We ran r2SCAN+rVV10 on the reaction Zr* + 4 F* + 2 Hdmae(g) → Zr vacancy + ZrF2(dmae)2(g) + 2 HF(g) (dmae = 2-dimethylaminoethoxide) at a top Zr atom (originally bonded to 6 F; already out on the surface, 6.4 Å from its lattice site) on m-ZrO2(-111) fluorinated to 18.0 F per nm² (reconstructed surface, 1.33 nm² cell) (remark: this method missed its lab check on which materials etch; the surface has many rebuilt forms, and lower ones may exist; the surface is metastable, as it has a lower form) and found that its overall energy of reaction per atom etched is 2.23 eV.
We ran RPBE//r2SCAN+rVV10 on the reaction Zn* + 2 F* + 2 Al(CH3)3(g) → Zn vacancy + Zn(CH3)2(g) + 2 AlF(CH3)2(g) at a top Zn atom (originally bonded to 5 F) on (101) surface of ZnF2 (1.32 nm² supercell) (remark: r2SCAN+rVV10 missed its lab check on which materials etch) and found that its overall energy of reaction per atom etched is -0.37 eV.
We ran rev-vdW-DF2//r2SCAN+rVV10 on the reaction Sn* + 4 F* + 4 HNMe2(g) → Sn vacancy + Sn(NMe2)4(g) + 4 HF(g) at a top Sn atom (originally bonded to 6 F) on (001) surface of SnF4 (1.65 nm² supercell) (remark: r2SCAN+rVV10 missed its lab check on which materials etch) and found that its overall energy of reaction per atom etched is 5.40 eV.
When the etch reaction CdF2(s) + H2(g) → CdHF(g) + HF(g) of crystalline CdF2 (Fm-3m) is calculated with HSE06-D3(BJ)//r2SCAN+rVV10 (remark: only r2SCAN+rVV10 has a lab check's verdict), the overall energy of reaction per atom etched is 2.76 eV.
We ran ωB97M-V//r2SCAN+rVV10 on the reaction Hf* + 4 F* + 2 H(Me2amd)(g) → Hf vacancy + HfF2(Me2amd)2(g) + 2 HF(g) (Me2amd = N,N'-dimethylacetamidinate) at a top Hf atom (originally bonded to 6 F) on HfF4(-111) (1.78 nm² cell) (remark: r2SCAN+rVV10 missed its lab check on which materials etch) and found that its overall energy of reaction per atom etched is 3.47 eV.
We ran ωB97M-V//r2SCAN+rVV10 on the reaction In* + 3 F* + 2 PEt3(g) → In vacancy + InF3(PEt3)2(g) at a top In atom (originally bonded to 6 F) on (01-12) surface of InF3 (1.17 nm² supercell) (remark: not checked against measurements) and found that its overall energy of reaction per atom etched is 1.95 eV.
We ran HSE06-D3(BJ)//r2SCAN+rVV10 on the reaction Ca* + 2 F* + CH3OH(g) → Ca vacancy + CaF(OCH3)(g) + HF(g) at a top Ca atom (originally bonded to 7 F) on CaF2(111) (1.52 nm² cell) (remark: r2SCAN+rVV10 missed its lab check on which materials etch) and found that its overall energy of reaction per atom etched is 7.09 eV.
When the reaction Pb* + 2 F* + C2H6(g) → Pb vacancy + PbF(C2H5)(g) + HF(g) at a top Pb atom (originally bonded to 7 F) on β-PbF2 (111) surface (1.35 nm² supercell) is calculated with HSE06-D3(BJ)//r2SCAN+rVV10 (remark: r2SCAN+rVV10 missed its lab check on which materials etch; may include a rearrangement of the surface; the vacancy's form may be peculiar to r2SCAN+rVV10), the overall energy of reaction per atom etched is 4.70 eV.
We ran ωB97M-V//r2SCAN+rVV10 on the reaction Li* + F* + 2 THF(g) → Li vacancy + LiF(THF)2(g) at a top Li atom (originally bonded to 5 F) on (100) surface of LiF (1.18 nm² supercell) (remark: not checked against measurements) and found that its overall energy of reaction per atom etched is 2.43 eV.
We ran RPBE//r2SCAN+rVV10 on the reaction Co* + 2 Cl* + 2 HNMe2(g) → Co(NMe2)2(g) + 2 HCl(g) at the added Co atom (originally bonded to 4 Cl) on (10-14) surface of CoCl2 with one extra CoCl2 unit (1.49 nm² supercell) (remark: r2SCAN+rVV10 missed its lab check on which materials etch; its electronic state is in doubt) and found that its overall energy of reaction per atom etched is 2.26 eV.
We ran r2SCAN+rVV10 on the reaction Zr* + 4 F* + 3 NH3(g) → ZrF(NH2)3(g) + 3 HF(g) at the added Zr atom (originally bonded to 6 F) on β-ZrF4(100) with one added ZrF4 unit (1.54 nm² supercell) (remark: this method missed its lab check on which materials etch) and found that its overall energy of reaction per atom etched is 5.91 eV.
When the reaction La* + 3 Cl* + PEt3(g) → La vacancy + LaCl3(PEt3)(g) at a top La atom (originally bonded to 8 Cl) on (10-10) surface of LaCl3 (1.96 nm² supercell) is calculated with rev-vdW-DF2//r2SCAN+rVV10 (remark: not checked against measurements), the overall energy of reaction per atom etched is 3.23 eV.
When the reaction Sn* + 4 F* + 3 SiBr4(g) → Sn vacancy + SnFBr3(g) + 3 SiFBr3(g) at a top Sn atom (originally bonded to 5 O and 1 F) on fluorinated (110)-oriented rutile SnO2 with a surface fluorine concentration of 9.3 atoms nm⁻² (1.29 nm² supercell) is calculated with RPBE//r2SCAN+rVV10 (remark: r2SCAN+rVV10 missed its lab check on which materials etch; sensitive to the slab's thickness), the overall energy of reaction per atom etched is -0.31 eV.
When the etch reaction SrF2(s) + 2 CH3OH(g) → Sr(OCH3)2(g) + 2 HF(g) of crystalline SrF2 (Fm-3m) is calculated with ωB97M-V//r2SCAN+rVV10 (remark: only r2SCAN+rVV10 has a lab check's verdict), the overall energy of reaction per atom etched is 6.04 eV.
When the reaction Sc* + 3 F* + 3 SiI4(g) → Sc vacancy + ScI3(g) + 3 SiFI3(g) at a top Sc atom (originally bonded to 6 F) on six-coordinated surface site of ScF3(100) (1.62 nm² supercell) is calculated with ωB97M-V//r2SCAN+rVV10 (remark: r2SCAN+rVV10 missed its lab check on which materials etch; includes a rearrangement of the surface; the vacancy's form may be peculiar to r2SCAN+rVV10), the overall energy of reaction per atom etched is 3.60 eV.
We ran RPBE//r2SCAN+rVV10 on the reaction Si* + 4 Hacac(g) → Si vacancy holding 4 H + Si(acac)4(g) at a top Si atom (originally bonded to 4 O) on amorphous SiO2 with 1.4 free OH groups per square nanometre (1.45 nm² supercell) (remark: r2SCAN+rVV10 missed its lab check on which materials etch; a state may be metastable; another Si also takes a fifth neighbour, which the equation doesn't show; one patch of a glass that a learned potential made; the site is in a strained three-membered ring; the surface is metastable, as it has a lower form) and found that its overall energy of reaction per atom etched is 0.97 eV.
When the etch reaction HfF4(s) + 4 CH3SH(g) → Hf(SCH3)4(g) + 4 HF(g) of crystalline HfF4 (C2/c) is calculated with rev-vdW-DF2//r2SCAN+rVV10 (remark: only r2SCAN+rVV10 has a lab check's verdict), the overall energy of reaction per atom etched is 5.56 eV.
We ran rev-vdW-DF2//r2SCAN+rVV10 on the etch reaction CoF2(s) + CH4(g) → CoF(CH3)(g) + HF(g) of crystalline CoF2 (P42/mnm) (remark: only r2SCAN+rVV10 has a lab check's verdict) and found that its overall energy of reaction per atom etched is 3.79 eV.
When the etch reaction 1/2 Y2O3(s) + 3 HCl(g) + 2 PMe3(g) → YCl3(PMe3)2(g) + 1.5 H2O(g) of crystalline Y2O3 (Ia-3) is calculated with ωB97M-V//r2SCAN+rVV10 (remark: only r2SCAN+rVV10 has a lab check's verdict), the overall energy of reaction per atom etched is -1.23 eV.
When the reaction Ba* + 2 F* + 2 HCOOH(g) → Ba vacancy + Ba(HCOO)2(g) + 2 HF(g) at a top Ba atom (originally bonded to 7 F) on (111) surface of BaF2 (1.48 nm² supercell) is calculated with rev-vdW-DF2//r2SCAN+rVV10 (remark: r2SCAN+rVV10 missed its lab check on which materials etch), the overall energy of reaction per atom etched is 5.23 eV.
When the reaction Al* + 3 F* + 2 CO(g) → Al vacancy + AlF3(CO)2(g) at a top Al atom (originally bonded to 5 F) on α-AlF3 (11-20) (1.39 nm² supercell) is calculated with r2SCAN+rVV10 (remark: not checked against measurements), the overall energy of reaction per atom etched is 3.11 eV.
We ran r2SCAN+rVV10 on the etch reaction CuCl2(s) + CF3COOH(g) → CuCl(CF3COO)(g) + HCl(g) of crystalline CuCl2 (C2/m) and found that its overall energy of reaction per atom etched is 2.12 eV.
We ran HSE06-D3(BJ)//r2SCAN+rVV10 on the etch reaction MgCl2(s) + 2 CH3SH(g) → Mg(SCH3)2(g) + 2 HCl(g) of crystalline MgCl2 (R-3m) (remark: only r2SCAN+rVV10 has a lab check's verdict) and found that its overall energy of reaction per atom etched is 4.51 eV.
When the reaction Ni* + 2 F* + HI(g) → Ni vacancy + NiFI(g) + HF(g) at a top Ni atom (originally bonded to 5 F) on (110) surface of NiF2 (1.20 nm² supercell) is calculated with RPBE//r2SCAN+rVV10 (remark: r2SCAN+rVV10 missed its lab check on which materials etch), the overall energy of reaction per atom etched is 1.89 eV.